Calculated properties

Q: What does r2SCAN + spin-orbit coupling + Boltzmann transport with a constant mean free path give for Pb3La5As [No. 193] (r2SCAN-optimized geometry) (remark: the same calculation in r2SCAN missed its lab check; its Fermi surface is small, so slight doping could change this greatly; the mean Hall coefficient's sign depends on the scattering that is assumed)?
A: The ordinary R_H at 295 K (H ∥ a, low-field limit, negative if electron-like) is -27.2 ×10⁻¹⁰ m³/C, the ordinary weak-field Hall coefficient at 295 K with the field along the c axis (negative for electron-like carriers) is -541 ×10⁻¹⁰ m³/C and the direction-averaged ordinary low-field Hall coefficient R_H at 295 K (negative for electrons) is -198 ×10⁻¹⁰ m³/C.

Q: What does HSE06 + Boltzmann transport with a constant relaxation time give for L12 Pd3Lu (r2SCAN-optimized geometry) (remark: the same calculation in r2SCAN missed its lab check on Hall coefficients for a constant mean free path)?
A: The ordinary R_H (295 K, B → 0) is 0.893 ×10⁻¹⁰ m³/C.

Task: estimate the PBEsol + Boltzmann transport with a constant relaxation time result for La3B2N4 [Immm] (r2SCAN structure, axes a < b < c) (remark: the same calculation in r2SCAN missed its lab check on Hall coefficients for a constant mean free path; a component's sign depends on the scattering that is assumed; so anisotropic that a polycrystal's value can lie far from the mean).
Answer: ordinary R_H at 295 K (H ∥ a, low-field limit, negative if electron-like) -14.4 ×10⁻¹⁰ m³/C, low-field ordinary Hall constant at 295 K for a field applied along the b direction (positive if hole-like) 7.18 ×10⁻¹⁰ m³/C, ordinary weak-field Hall coefficient at 295 K with the field along the c axis (negative for electron-like carriers) -3.50 ×10⁻¹⁰ m³/C and direction-averaged ordinary low-field Hall coefficient R_H at 295 K (negative for electrons) -3.58 ×10⁻¹⁰ m³/C

Q: What does LAK + Boltzmann transport with a constant relaxation time give for Sn2Ga3Ni5 [No. 63] (at the r2SCAN equilibrium geometry, lattice constants ordered a < c < b) (remark: the same calculation in r2SCAN missed its lab check on Hall coefficients for a constant mean free path; so anisotropic that a polycrystal's value can lie far from the mean)?
A: The ordinary R_H at 295 K (H ∥ a, low-field limit, negative if electron-like) is 2.85 ×10⁻¹⁰ m³/C, the low-field ordinary Hall constant at 295 K for a field applied along the b direction (positive if hole-like) is 0.544 ×10⁻¹⁰ m³/C, the ordinary weak-field Hall coefficient at 295 K with the field along the c axis (negative for electron-like carriers) is 1.26 ×10⁻¹⁰ m³/C and the direction-averaged ordinary low-field Hall coefficient R_H at 295 K (negative for electrons) is 1.55 ×10⁻¹⁰ m³/C.

Q: What does HSE06 + Boltzmann transport with a constant mean free path give for Pt3Ca5 [No. 140] (r2SCAN-optimized geometry) (remark: the same calculation in r2SCAN missed its lab check)?
A: The ordinary R_H at 295 K (H ∥ a, low-field limit, negative if electron-like) is -0.423 ×10⁻¹⁰ m³/C, the ordinary weak-field Hall coefficient at 295 K with the field along the c axis (negative for electron-like carriers) is -3.73 ×10⁻¹⁰ m³/C and the direction-averaged ordinary low-field Hall coefficient R_H at 295 K (negative for electrons) is -1.52 ×10⁻¹⁰ m³/C.

Q: What does r2SCAN + spin-orbit coupling + Boltzmann transport with a constant relaxation time give for HgY [No. 221] (r2SCAN-optimized geometry) (remark: the same calculation in r2SCAN missed its lab check on Hall coefficients for a constant mean free path; the mean Hall coefficient's sign depends on the scattering that is assumed)?
A: The ordinary R_H (295 K, B → 0) is -1.65 ×10⁻¹⁰ m³/C.

Q: What does HSE06 + Boltzmann transport with a constant mean free path give for Mg3Hg [R32] (r2SCAN structure) (remark: the same calculation in r2SCAN missed its lab check; the mean Hall coefficient's sign depends on the scattering that is assumed)?
A: The ordinary R_H at 295 K (H ∥ a, low-field limit, negative if electron-like) is -0.901 ×10⁻¹⁰ m³/C, the ordinary weak-field Hall coefficient at 295 K with the field along the c axis (negative for electron-like carriers) is -1.43 ×10⁻¹⁰ m³/C and the direction-averaged ordinary low-field Hall coefficient R_H at 295 K (negative for electrons) is -1.08 ×10⁻¹⁰ m³/C.

Task: estimate the RPBE + Boltzmann transport with electron-phonon scattering result for rock-salt LaTe [Fm-3m] (remark: the same calculation in r2SCAN missed its lab check on Hall coefficients for a constant mean free path; without dispersion, so weakly bound layers or chains may lie too far apart).
Answer: ordinary R_H (295 K, B → 0) -4.05 ×10⁻¹⁰ m³/C and μ_Hall (T = 295 K, e-ph scattering only) 12 cm²/(V s)

Task: estimate the r2SCAN + Boltzmann transport with a constant mean free path result for Mg3Au [P63/mmc] (r2SCAN structure) (remark: this method missed its lab check).
Answer: ordinary R_H at 295 K (H ∥ a, low-field limit, negative if electron-like) 3.18 ×10⁻¹⁰ m³/C, ordinary weak-field Hall coefficient at 295 K with the field along the c axis (negative for electron-like carriers) 1.48 ×10⁻¹⁰ m³/C and direction-averaged ordinary low-field Hall coefficient R_H at 295 K (negative for electrons) 2.61 ×10⁻¹⁰ m³/C

Q: What does r2SCAN + Boltzmann transport with a constant mean free path give for θ-Ni2Si [P63/mmc] (r2SCAN structure) (remark: this method missed its lab check; the lattice has imaginary phonons at 295 K in one or more functionals)?
A: The ordinary R_H at 295 K (H ∥ a, low-field limit, negative if electron-like) is 0.510 ×10⁻¹⁰ m³/C, the ordinary weak-field Hall coefficient at 295 K with the field along the c axis (negative for electron-like carriers) is 1.06 ×10⁻¹⁰ m³/C and the direction-averaged ordinary low-field Hall coefficient R_H at 295 K (negative for electrons) is 0.695 ×10⁻¹⁰ m³/C.

Task: estimate the PBEsol + Boltzmann transport with a constant relaxation time result for Bi8Pt5I3 [No. 12] (r²SCAN geometry, b < c < a setting) (remark: the same calculation in r2SCAN missed its lab check on Hall coefficients for a constant mean free path; without dispersion, so weakly bound layers or chains may lie too far apart; so anisotropic that a polycrystal's value can lie far from the mean).
Answer: direction-averaged ordinary low-field Hall coefficient R_H at 295 K (negative for electrons) 9.19 ×10⁻¹⁰ m³/C

Task: estimate the PBEsol + Boltzmann transport with a constant relaxation time result for zirconium tin carbide MAX phase [No. 194] (r2SCAN-optimized geometry) (remark: the same calculation in r2SCAN missed its lab check on Hall coefficients for a constant mean free path; a component's sign depends on the scattering that is assumed).
Answer: ordinary R_H at 295 K (H ∥ a, low-field limit, negative if electron-like) -4.36 ×10⁻¹⁰ m³/C, ordinary weak-field Hall coefficient at 295 K with the field along the c axis (negative for electron-like carriers) -1.26 ×10⁻¹⁰ m³/C and direction-averaged ordinary low-field Hall coefficient R_H at 295 K (negative for electrons) -3.33 ×10⁻¹⁰ m³/C

Task: estimate the LAK + Boltzmann transport with a constant relaxation time result for Al12Mo [No. 204] (r2SCAN-optimized geometry) (remark: the same calculation in r2SCAN missed its lab check on Hall coefficients for a constant mean free path).
Answer: ordinary R_H (295 K, B → 0) -4.83 ×10⁻¹⁰ m³/C

Task: estimate the HSE06 + Boltzmann transport with a constant mean free path result for V2CAs MAX phase (r2SCAN-optimized geometry) (remark: the same calculation in r2SCAN missed its lab check).
Answer: ordinary R_H at 295 K (H ∥ a, low-field limit, negative if electron-like) -0.557 ×10⁻¹⁰ m³/C, ordinary weak-field Hall coefficient at 295 K with the field along the c axis (negative for electron-like carriers) -2.89 ×10⁻¹⁰ m³/C and direction-averaged ordinary low-field Hall coefficient R_H at 295 K (negative for electrons) -1.33 ×10⁻¹⁰ m³/C

Task: estimate the HSE06 + Boltzmann transport with a constant mean free path result for Al3Pt2 [No. 164] (r2SCAN-optimized geometry) (remark: the same calculation in r2SCAN missed its lab check).
Answer: ordinary R_H at 295 K (H ∥ a, low-field limit, negative if electron-like) 4.12 ×10⁻¹⁰ m³/C, ordinary weak-field Hall coefficient at 295 K with the field along the c axis (negative for electron-like carriers) 4.81 ×10⁻¹⁰ m³/C and direction-averaged ordinary low-field Hall coefficient R_H at 295 K (negative for electrons) 4.35 ×10⁻¹⁰ m³/C

Task: estimate the r2SCAN + spin-orbit coupling + Boltzmann transport with a constant mean free path result for ZrRhP [Pnma] (r2SCAN structure, axes b < a < c) (remark: the same calculation in r2SCAN missed its lab check; its Fermi surface is small, so slight doping could change this greatly; the mean Hall coefficient's sign depends on the scattering that is assumed).
Answer: ordinary R_H at 295 K (H ∥ a, low-field limit, negative if electron-like) 16.1 ×10⁻¹⁰ m³/C, low-field ordinary Hall constant at 295 K for a field applied along the b direction (positive if hole-like) 14.8 ×10⁻¹⁰ m³/C, ordinary weak-field Hall coefficient at 295 K with the field along the c axis (negative for electron-like carriers) 110 ×10⁻¹⁰ m³/C and direction-averaged ordinary low-field Hall coefficient R_H at 295 K (negative for electrons) 47.0 ×10⁻¹⁰ m³/C

Q: What does r2SCAN + spin-orbit coupling + Boltzmann transport with a constant mean free path give for MgCu2-type Pt2Sr (r2SCAN-optimized geometry) (remark: the same calculation in r2SCAN missed its lab check; the mean Hall coefficient's sign depends on the scattering that is assumed)?
A: The ordinary R_H (295 K, B → 0) is -2.54 ×10⁻¹⁰ m³/C.

Q: What does PBEsol + Boltzmann transport with a constant relaxation time give for Ga2NiSc [No. 63] (at the r2SCAN equilibrium geometry, lattice constants ordered a < c < b) (remark: the same calculation in r2SCAN missed its lab check on Hall coefficients for a constant mean free path)?
A: The ordinary R_H at 295 K (H ∥ a, low-field limit, negative if electron-like) is 0.125 ×10⁻¹⁰ m³/C, the low-field ordinary Hall constant at 295 K for a field applied along the b direction (positive if hole-like) is 4.89 ×10⁻¹⁰ m³/C, the ordinary weak-field Hall coefficient at 295 K with the field along the c axis (negative for electron-like carriers) is 3.50 ×10⁻¹⁰ m³/C and the direction-averaged ordinary low-field Hall coefficient R_H at 295 K (negative for electrons) is 2.84 ×10⁻¹⁰ m³/C.

Task: estimate the r2SCAN + spin-orbit coupling + Boltzmann transport with a constant relaxation time result for CaPdSi [P21/c] (r2SCAN structure, axes b < a < c) (remark: the same calculation in r2SCAN missed its lab check on Hall coefficients for a constant mean free path; a component's sign depends on the scattering that is assumed).
Answer: direction-averaged ordinary low-field Hall coefficient R_H at 295 K (negative for electrons) 7.19 ×10⁻¹⁰ m³/C

Task: estimate the r2SCAN + Boltzmann transport with a constant relaxation time result for NiLaSi2 [No. 63] (at the r2SCAN equilibrium geometry, lattice constants ordered c < a < b) (remark: this method missed its lab check on Hall coefficients for a constant mean free path; so anisotropic that a polycrystal's value can lie far from the mean).
Answer: ordinary R_H at 295 K (H ∥ a, low-field limit, negative if electron-like) 3.12 ×10⁻¹⁰ m³/C, low-field ordinary Hall constant at 295 K for a field applied along the b direction (positive if hole-like) 0.371 ×10⁻¹⁰ m³/C, ordinary weak-field Hall coefficient at 295 K with the field along the c axis (negative for electron-like carriers) 3.16 ×10⁻¹⁰ m³/C and direction-averaged ordinary low-field Hall coefficient R_H at 295 K (negative for electrons) 2.22 ×10⁻¹⁰ m³/C

Q: What does r2SCAN + spin-orbit coupling + Boltzmann transport with a constant mean free path give for ScRh3 [Pm-3m] (r2SCAN structure) (remark: the same calculation in r2SCAN missed its lab check; the mean Hall coefficient's sign depends on the scattering that is assumed)?
A: The ordinary R_H (295 K, B → 0) is -0.124 ×10⁻¹⁰ m³/C.

Task: estimate the LAK + Boltzmann transport with a constant relaxation time result for Ag4Lu [No. 87] (r2SCAN-optimized geometry) (remark: the same calculation in r2SCAN missed its lab check on Hall coefficients for a constant mean free path; a component's sign depends on the scattering that is assumed).
Answer: ordinary R_H at 295 K (H ∥ a, low-field limit, negative if electron-like) 1.04 ×10⁻¹⁰ m³/C, ordinary weak-field Hall coefficient at 295 K with the field along the c axis (negative for electron-like carriers) -1.15 ×10⁻¹⁰ m³/C and direction-averaged ordinary low-field Hall coefficient R_H at 295 K (negative for electrons) 0.309 ×10⁻¹⁰ m³/C

Q: What does RPBE + Boltzmann transport with electron-phonon scattering give for B19 IrMo [No. 51] (b is the shortest and c the longest lattice vector) (remark: the same calculation in r2SCAN missed its lab check on Hall coefficients for a constant mean free path)?
A: The ordinary R_H at 295 K (H ∥ a, low-field limit, negative if electron-like) is 2.79 ×10⁻¹⁰ m³/C, the low-field ordinary Hall constant at 295 K for a field applied along the b direction (positive if hole-like) is 3.58 ×10⁻¹⁰ m³/C, the ordinary weak-field Hall coefficient at 295 K with the field along the c axis (negative for electron-like carriers) is 2.02 ×10⁻¹⁰ m³/C, the direction-averaged ordinary low-field Hall coefficient R_H at 295 K (negative for electrons) is 2.80 ×10⁻¹⁰ m³/C and the Hall mobility μ_H limited by electron-phonon scattering (T = 295 K, from orientationally averaged quantities) is 24 cm²/(V s).

Q: What does r2SCAN + Boltzmann transport with a constant relaxation time give for hexagonal rhenium diboride [No. 194] (r2SCAN-optimized geometry) (remark: this method missed its lab check on Hall coefficients for a constant mean free path; the mean Hall coefficient's sign depends on the scattering that is assumed; so anisotropic that a polycrystal's value can lie far from the mean)?
A: The ordinary R_H at 295 K (H ∥ a, low-field limit, negative if electron-like) is 0.851 ×10⁻¹⁰ m³/C, the ordinary weak-field Hall coefficient at 295 K with the field along the c axis (negative for electron-like carriers) is -2.48 ×10⁻¹⁰ m³/C and the direction-averaged ordinary low-field Hall coefficient R_H at 295 K (negative for electrons) is -0.260 ×10⁻¹⁰ m³/C.